First-principles data

Q: What does hybrid DFT (HSE06) give for CoMgO2 (space group P3m1, no. 156)?
A: The calculated band-gap energy is 3.21 eV.

Task: estimate the DFT (r2SCAN) result for a (111)-oriented Pt2TiZn surface (space group Fm-3m, no. 225).
Answer: specific surface energy 1.60 J m-2

Task: estimate the r2SCAN+rVV10 result for NbOTi2 (space group P21, no. 4).
Answer: mass per unit volume 6.28 g/cc, decomposition energy (negative if stable) 27 meV atom⁻¹, cohesive energy 6.36 eV atom⁻¹ and DOS at EF 0.46 per eV per atom

Q: What does r2SCAN+rVV10 give for Ag4Sn (space group P21/m, no. 11)?
A: The formation energy is 0.00 eV atom⁻¹.